Computed values

According to r²SCAN-D4//ωB97X-D3(BJ), the gas-phase electron-impact dissociative ionization CH2FI + e⁻ → H⁺ + CHFI + 2e⁻ has a 0 K thermochemical threshold energy of 17.58 eV.
At the DFT (PBEsol) level, polar orthorhombic (Pca21) Hf0.25Zr0.75O2 with Ce on 6.25% of the cation sites (zero stress, single Zr23Hf7Ce2O64 SQS cell, homogeneous polarization switching with polar and spacer layers interchanged) (remark: the same calculation in r2SCAN+rVV10 missed its lab check; another path to the same state is lower; real films switch at far lower fields) shows an intrinsic switching field from the maximum slope of the energy path, forward of 15.5 MV/cm and an intrinsic Ec from the steepest slope of the path (backward) of 15.5 MV/cm.
According to harmonic transition-state theory on optB88-vdW//rev-vdW-DF2, conversion of the ring species cyclo[C(CHCH)CHCHCHCH]* to cyclo[C(CHC)CHCHCHCH]* with release of H* onto Ru(0001) (remark: the same calculation in rev-vdW-DF2 missed its lab check on barriers) has a log₁₀ of the forward rate constant kf (s⁻¹) at 200 °C of 10.0, a log₁₀ of the forward rate constant kf (s⁻¹) at 300 °C of 10.6, a log₁₀ of the forward rate constant kf (s⁻¹) at 400 °C of 11.0 and a log10 of the reverse rate coefficient in s⁻¹ per surface site at 300 °C, for unit coverages of the reacting species of 8.1.
According to RPBE, the Σ41 (443)[1-10] symmetric tilt grain boundary in CsCl-type RhAl (remark: not checked against measurements; a lower structure may exist) has a grain boundary energy of 1.426 J m-2.
According to r²SCAN-D4/SMD//B3LYP-D4 with no outer waters, the formation of [RuF3(OH)(H2O)2] and H2O from [RuF2(OH)2(H2O)2] and HF in aqueous solution (remark: not checked against measurements, and ωB97M-V/SMD's mean absolute error on binding constants is 8.1 log units) has a log K at 25 °C of 3.4.
According to r2SCAN meta-GGA, a Ga atom (bonded to 5 O at 1.81 to 2.02 Å) in amorphous oxide with a metal composition of In:Ga:Zn = 3:1:1 (quenched structure 1, no defects) (remark: such values missed their lab check; a learned potential made the glass) has a C_Q(⁷¹Ga) of 12.8 MHz and an electric-field-gradient (EFG) asymmetry η of 0.50.
At the vdW-DF2 level, HfI4 adsorbed at the bare (001) face of β-Mo2N (adsorbed without dissociation, 0.69/nm²) (remark: the surface is metastable, as it has a lower form) shows a min. d(Hf–Mo), adsorbate Hf to surface Mo of 2.98 Å.
According to DD-RSH-CAM, a hafnium atom occupying a copper lattice site in cuprite (red copper oxide) (remark: this charge state isn't settled) has a nearest-neighbor Hf-O distance (charge state +2) of 1.97 Å and an off-center distance of the Hf dopant, charge state +2 of 1.24 Å.
At the DD-r²SCAN level, interstitial Ta in monoclinic HfO2 (space group P21/c) (net spin 1 μB at charge +4 and 0 μB at charge +3) (remark: the spin is unsure; an unsure charge correction; such values missed their lab check) shows a structural relaxation energy of the q = +4 state from the atomic positions of the q = +3 state of 0.81 eV, a mean number of phonons emitted (Huang–Rhys factor) on relaxing in charge state +4 from the charge +3 geometry of 18, an accepting-mode phonon energy ħΩ for charge state +4, along the +4/+3 configuration coordinate of 37 meV, a structural relaxation energy of the q = +3 state from the atomic positions of the q = +4 state of 0.79 eV, a mean number of phonons emitted (Huang–Rhys factor) on relaxing in charge state +3 from the charge +4 geometry of 18 and an accepting-mode phonon energy ħΩ for charge state +3, along the +4/+3 configuration coordinate of 35 meV.
According to HSE06 ΔSCF on r²SCAN geometries, a Ga atom (neighbours O at 1.83, 1.86, 1.87 and 1.88 Å; nearest metal In at 2.96 Å) in amorphous oxide with a metal composition of In:Ga:Zn = 1:1:4 (quenched structure 4, no defects) (remark: not checked against measurements; a learned potential made the glass) has an EB(Ga 2p) − ⟨EB(Ga 2p, defect-free film)⟩ of -0.25 eV.
According to HSE06 on r²SCAN+rVV10 geometries, planar-constrained hexagonal h-AlN with 16.7% of the cations replaced by Yb (stress-free, Al40Yb8N48 SQS supercell, one configuration) (remark: not checked against measurements) has a relative energy with respect to the wurtzite phase of 213.2 meV per formula unit.
According to optB88-vdW//rev-vdW-DF2, an adlayer of HCOO on Mo(111) (1.2 nm² cell) has an integral formation energy per adsorbate at 0.8 nm⁻² coverage, vs. H2O(g), CH4(g) and H2(g) of -0.41 eV, an integral formation energy per adsorbate at 2.5 nm⁻² coverage, vs. H2O(g), CH4(g) and H2(g) of -0.48 eV, an integral formation energy per adsorbate at 5.0 nm⁻² coverage, vs. H2O(g), CH4(g) and H2(g) of -0.48 eV, an integral formation energy per adsorbate at 5.8 nm⁻² coverage, vs. H2O(g), CH4(g) and H2(g) of -0.43 eV, an integral formation energy per adsorbate at 7.5 nm⁻² coverage, vs. H2O(g), CH4(g) and H2(g) of -0.11 eV and an integral formation energy per adsorbate at 8.3 nm⁻² coverage, vs. H2O(g), CH4(g) and H2(g) of 0.16 eV.
At the r²SCAN-D4//ωB97X-D3(BJ) level, the gas-phase dissociative electron attachment e⁻ + MgCl(OiPr) → Mg(OiPr)⁻ + Cl (remark: not checked against measurements) shows a 0 K thermochemical threshold energy of 3.59 eV.
At the optB88-vdW//rev-vdW-DF2 level, SiCl3N(CH3)2* → N(CH3)2* + SiCl3* on Si-terminated IrSi(011) (lattice parameters b < a < c) (remark: not checked against measurements) shows a reaction energy with each species adsorbed separately of -0.95 eV.
At the DD-PBE0 on HSE06 geometries level, a pair made of a nitrogen atom occupying an oxygen lattice site and a vacancy on the oxygen sublattice in B4 zinc monoxide (net charge +2, electron spin 1/2, roughly Cs local symmetry) shows a net spin magnetization summed over all N sites of 0.68 electrons, a net spin magnetization summed over all O sites of 0.19 electrons and a net spin magnetization summed over all Zn sites of 0.13 electrons.
According to HSE06 hybrid DFT, the P21/c monoclinic phase of ZrO2 with Y dopants on 12.5% of cation sites and Ta co-dopants on 12.5% (stress-free, Zr24Y4Ta4O64 SQS supercell, one configuration) has a direction-averaged clamped-strain static permittivity of 19.9, a lowest principal low-frequency permittivity at constant strain, electronic plus ionic of 16.5, an intermediate principal clamped static permittivity ε^S of 20.5 and a largest principal static dielectric constant at fixed strain of 22.6.
At the r²SCAN with HSE06 band edges + a hydrogenic model with r²SCAN's band mass level, a germanium atom occupying an indium lattice site in InAl7N8 (space group Cm) (ordered phase of the alloy) (remark: the host's gap may be too narrow; this method missed its lab check) shows an E(+/0) - E_VBM of 4.48 eV and an E_CBM - E(+/0) of 0.05 eV.
According to r²SCAN+rVV10, the reaction O-H* + RuCpEt(CO)2 → O-Ru(C5H5)(CO)2* + C2H6 (RuCpEt(CO)2 = dicarbonyl(cyclopentadienyl)(ethyl)ruthenium) on amorphous TiO2 surface with an OH density of 4.1 nm⁻² (in-plane cell area 1.46 nm²) (remark: one patch of a glass that a learned potential made) has a Ru–O bond length of the newly formed bond in the product of 2.03 Å.
At the r²SCAN + Boltzmann transport with a constant mean free path level, Y2Pt (space group Pnma) (r2SCAN cell and atomic positions, with c > a > b) (remark: not checked against measurements) shows an orbital magnetoresistance with the field perpendicular to the current (three-axis average, field × mean free path = 100 T nm) of 2.5 %, an orbital magnetoresistance with the field perpendicular to the current (three-axis average, field × mean free path = 1000 T nm) of 53 %, a longitudinal orbital magnetoresistance Δρ/ρ at Bℓ = 100 T nm, averaged over three axes of 1.0 % and a longitudinal orbital magnetoresistance Δρ/ρ at Bℓ = 1000 T nm, averaged over three axes of 16 %.
According to transition-state theory on HSE06-D3(BJ)//r²SCAN+rVV10, the reaction O-H* + Ru(dmbd)(CO)3 → O-Ru(CO)3(dmbd·H)* (Ru(dmbd)(CO)3 = tricarbonyl(2,3-dimethylbutadiene)ruthenium) at a full inhibitor layer of (dimethylamino)trimethylsilane (bound by SiMe3(NMe2) + H* → SiC3H9* + C2H7N; 2.8 per nm²) on amorphous SiO2 surface with an OH density of 4.1 nm⁻² (in-plane cell area 1.45 nm², pressure of the gas 10 Pa) (remark: not checked against measurements; a higher saddle may lie on the way; one patch of a glass that a learned potential made; the slab has a lower form; with estimated vibrations) has an Arrhenius activation energy of the surface reaction starting from the adsorbed state at 250 °C of 3.78 eV, a log10 k_fwd (k_fwd in s⁻¹, adsorbed reactant) at 250 °C of -25.3, a base-10 logarithm of the reverse rate coefficient in s⁻¹ at 250 °C of -2.3 and a log10 of the reaction probability at 250 °C of -38.9.
According to HSE06 on r²SCAN geometries, an O atom (neighbours Ga at 1.85 Å (which has 3 O), Zn at 2.02 Å (4 O), In at 2.03 Å (4 O); 3.4 Å from the defect) at an O vacancy (charge +1; the missing O was bonded to 2 In, 1 Ga and 1 Zn; nearest metals Ga at 1.8 Å, Zn at 2.3 Å, In at 2.4 Å, In at 3.1 Å and Ga at 3.7 Å) in reduced-density amorphous InGaZnO4 (ρ = 5.24 g cm⁻³) (remark: a learned potential made the glass; this form is never the stable one in HSE06) has a local s spin magnetization inside the PAW sphere of 0.008 electrons and an atomic p spin population (PAW sphere) of 0.037 electrons.
At the rev-vdW-DF2//r²SCAN+rVV10 level, the reaction [C2H3O2]* + Mo(cht)(CO)3 → [C2H3O2]Mo(cht)(CO)2* + CO (Mo(cht)(CO)3 = tricarbonyl(cycloheptatriene)molybdenum) at a full inhibitor layer of acetic acid (bound by AcOH + OH* → C2H3O2* + H2O; 5.4 per nm²) on amorphous Al2O3 surface with an OH density of 7.2 nm⁻² (in-plane cell area 1.11 nm²) (remark: not checked against measurements; an unconfirmed saddle; one patch of a glass that a learned potential made; the reference layer relaxed to a lower form; the slab has a lower form) shows an apparent activation energy relative to the separated reactants of 1.07 eV and an activation energy from the adsorbed state of 1.66 eV.
According to RPBE//rev-vdW-DF2, the reaction Ru(EtCp)* → Ru* + (EtCp)* on Al-terminated RuAl(100) (remark: this method puts whole depositions too far uphill) has a reaction energy with each species adsorbed separately of 1.45 eV.
According to detailed balance with unit sticking on r²SCAN+rVV10//rev-vdW-DF2, CH3CHO on the (110) surface of tungsten (remark: the same calculation in rev-vdW-DF2 missed its lab check on binding energies) has a log10 of the desorption rate constant in s⁻¹ at 200 °C of -9.2, a log10 of the desorption rate constant in s⁻¹ at 300 °C of -4.5 and a log10 of the desorption rate constant in s⁻¹ at 400 °C of -1.2.